First-principles data

clean W(110) vs. a-Si3N4 bearing 4.3 NH2/nm² and 4.3 NH/nm², initial uptake of bis(cyclopentadienyl)dimethylhafnium after the inhibitor 3-hexyne (100 Pa; a full layer wherever it stays), precursor at 10 Pa / transition-state theory on rev-vdW-DF2//r2SCAN+rVV10 (no better than guessing on published processes) (remark: this method missed its lab check on sticking probabilities; first steps on ideal surfaces, not a film's selectivity; one patch of a glass that a learned potential made; the slab has a lower form; this approach missed its lab check on selectivity; uptake on W(110) may be too low) / log10 of the uptake rate on W(110) over that on Si3N4 (150 °C) -27.2 / log10 of the uptake rate on W(110) over that on Si3N4 (250 °C) -22.2 / log10 of the uptake rate on W(110) over that on Si3N4 (350 °C) -19.7